Computed values

Task: estimate the r²SCAN+rVV10 with HSE06 band edges result for a barium substitutional on arsenic (Ba(As)) in monoclinic As₂Te₃ (Wyckoff letter i, multiplicity 4, bonded to 3 Te, mean bond length 2.67 Å) (remark: a lower state may be missing; a charge may not be stable; not converged with the cell's size; spin-orbit coupling matters here, and is left out; this method missed its lab check).
Answer: transition level above valence band (+1/-1) 0.07 eV and transition level below conduction band (+1/-1) 0.69 eV

Q: What does HSE06 + a hydrogenic model with r²SCAN's band mass give for a gold interstitial (Auᵢ) in In₃AlAs₄ (P-43m, cubic) (atomically ordered alloy) (remark: a lower state may be missing; spin-orbit coupling matters here, and is left out; less sure for a partly filled d or f shell; this method missed its lab check)?
A: The transition level above valence band (+1/0) is 1.04 eV and the transition level below conduction band (+1/0) is 0.00 eV.

Task: estimate the HSE06 + a hydrogenic model with r²SCAN's band mass result for a magnesium substitutional on aluminum (Mg(Al)) in GaAl₃P₄ (P-43m, cubic) (atomically ordered alloy) (remark: not converged with the cell's size; not checked against measurements).
Answer: transition level above valence band (0/-1) 0.12 eV and transition level below conduction band (0/-1) 2.19 eV

Q: What does r²SCAN with HSE06 band edges give for a zirconium substitutional on niobium (Zr(Nb)) in B-Nb₂O₅ (remark: less sure for a partly filled d or f shell; the host's gap is unsure; this method missed its lab check)?
A: The transition level above valence band (+1/-1) is 1.10 eV and the transition level below conduction band (+1/-1) is 2.96 eV.

Task: estimate the HSEsol result for Al on Sn's site next to Al on Sn's site in rutile SnO2 (P42/mnm) (in its lowest form at each charge) (remark: the pair may not be bound; not checked against measurements).
Answer: transition level above valence band (-1/-2) 1.46 eV, pressure coefficient of the transition level's height above the valence band (-1/-2) 1 meV/GPa and pressure coefficient of the transition level's depth below the conduction band (-1/-2) 52 meV/GPa

Q: What does DD-RSH-CAM give for a gadolinium substitutional on aluminum (Gd(Al)) in Al₇BN₈ (Cm, monoclinic) (ordered alloy, Wyckoff position 4b, coordinated by 4 N at an average distance of 1.90 Å) (remark: the carriers may be the host's own; a charge may not be stable; 4f levels left out)?
A: The transition level above valence band (-1/-2) is 5.27 eV and the transition level below conduction band (-1/-2) is 0.62 eV.

Q: What does r²SCAN with HSE06 band edges give for a chlorine substitutional on sulfur (Cl(S)) in cubic ZnS (remark: a charge may not be stable; the host's gap may be too narrow; this method missed its lab check)?
A: The transition level above valence band (+1/-1) is 3.32 eV and the transition level below conduction band (+1/-1) is 0.05 eV.

Task: estimate the hybrid DFT (HSE06) result for the complex formed by a nitrogen substitutional on carbon and an arsenic substitutional on silicon (N(C)–As(Si)) in 4H-SiC (ground-state structure at each charge state q) (remark: the pair may not be bound; not checked against measurements).
Answer: transition level above valence band (+2/+1) 1.79 eV, pressure coefficient of the transition level's height above the valence band (+2/+1) 20 meV/GPa and pressure coefficient of the transition level's depth below the conduction band (+2/+1) -18 meV/GPa

Task: estimate the hybrid DFT (HSE06) result for Mn on Al's site in ScAl7N8 (Cm) (an ordered alloy, on the 2a site with 4 N neighbours at a mean 1.91 Å) (remark: less sure for a partly filled d or f shell; the host's gap may be too narrow; this method missed its lab check).
Answer: transition level above valence band (+2/+1) 0.72 eV, transition level below conduction band (+2/+1) 4.63 eV, transition level above valence band (+1/0) 1.48 eV, transition level below conduction band (+1/0) 3.86 eV, transition level above valence band (0/-1) 2.10 eV and transition level below conduction band (0/-1) 3.25 eV

Q: What does DD-RSH-CAM give for interstitial W in InAlP2 (P-4m2) (remark: a lower state may be missing; spin-orbit coupling matters here, and is left out; less sure for a partly filled d or f shell; this method missed its lab check)?
A: The transition level above valence band (+2/+1) is 0.84 eV, the transition level below conduction band (+2/+1) is 1.54 eV, the transition level above valence band (+1/0) is 1.37 eV and the transition level below conduction band (+1/0) is 1.01 eV.

Task: estimate the hybrid DFT (HSE06) result for Zr on La's site next to a vacancy of La in hexagonal La2O3 (P-3m1) (in its lowest form at each charge) (remark: not checked against measurements).
Answer: transition level above valence band (-2/-3) 5.08 eV

Q: What does PBEsol on r²SCAN geometries give for an excess Co atom in non-crystalline Si₄O₅N₂ (cell average, taking the minimum-energy configuration from each cell) (remark: not checked against measurements; a learned potential made the glass)?
A: The transition level above valence band (+2/+1) is 0.46 eV.